Formula & Method & d(Nb-O) to the leaving ligand in the reactant [angstrom] & Overall Wiberg-Mayer bond order between the leaving ligand and the rest of the complex & Relaxed force constant (1/compliance constant) of the scissile bond [N/m] & net Bader charge on the leaving group in the reactant [e] & Vertical electronic dissociation energy (unrelaxed fragments) [kJ/mol] \\
\hline
the gas-phase reaction NbF4(OMe) → NbF4 + OMe & PBE0-D3(BJ) & 1.845 & 1.09 & 491 & -0.48 & 475 \\
the gas-phase reaction NbF4(OtBu) → NbF4 + OtBu & PBE0-D3(BJ) & 1.806 & 1.19 & 463 & -0.43 & 493 \\
the gas-phase reaction NbCl5(OH2) → NbCl5 + H2O & PBE0-D3(BJ) & 2.328 & 0.26 & 69 & 0.06 & 93 \\